DFT results

Compound & System & Method & Remark & Distance from Cl to the nearest host atom [Å] & Coordination number of Cl \\
\hline
additional Cl atom in a-Ru50Ta50 & mean across simulation cells, at the energetically most favorable site & DFT (r2SCAN) & a learned potential made the glass & 2.42 & 5.7 \\